We ran HSE06 on r2SCAN geometries on InAlP2 in the P-4m2 structure with 12.5% Cd occupancy of the Al sublattice (1.4×10²¹ cm⁻³) (ordered alloy, periodic array of neutral dopants, at the undoped r2SCAN lattice, no spin-orbit coupling) (remark: this method missed its lab check; the band is ill-defined at some k-points; the mass is rough, as the band is strongly mixed) and found that its optical effective mass of the holes is 0.638 m_e and its unscreened plasma energy is 1.71 eV.